Simulation summary

crystal  system  theory  remark  result
gaseous Ti(OMe)4(AsH3)  name: (arsine)tetramethoxotitanium  ωB97M-V//ωB97X-D3(BJ)  -  energy change of the cation on relaxation from the neutral geometry (cation consists of weakly bound fragments) -2.54 eV
gaseous Ru(PF3)5  name: pentakis(trifluorophosphine)ruthenium  ωB97M-V//ωB97X-D3(BJ)  -  cation energy change on optimisation from the neutral molecule's geometry -1.38 eV
gaseous Ru(CO)(tBu-dad)  name: carbonyl(1,4-di-tert-butyl-1,4-diazabutadiene)ruthenium  ωB97M-V//ωB97X-D3(BJ)  a ground state's spin is unsure  cation energy change on optimisation from the neutral molecule's geometry (cation isomerises) -0.57 eV; ΔE for anion relaxation from the neutral equilibrium structure -0.61 eV
gaseous Cr(CO)4(NCMe)  name: (acetonitrile)tetracarbonylchromium  ωB97M-V//ωB97X-D3(BJ)  a ground state's spin is unsure  cation energy change on optimisation from the neutral molecule's geometry -0.56 eV
gaseous Ge(Me-amd)2  name: bis(N,N'-dimethylacetamidinato)germanium  ωB97M-V//ωB97X-D3(BJ)  -  cation energy change on optimisation from the neutral molecule's geometry -0.83 eV
gaseous NbCl4(NEtMe)  name: tetrachloro(ethylmethylamido)niobium  ωB97M-V//ωB97X-D3(BJ)  the ion is at best metastable  cation energy change on optimisation from the neutral molecule's geometry -1.24 eV